Computed values

ThCr2Si2-type LaNi$_{2}$As$_{2}$ by r2SCAN -> crystallographic density D$_{x}$ 7.78 g/cm³, cohesion energy 4.69 eV/atom, density of states at the Fermi level 0.50 per eV per atom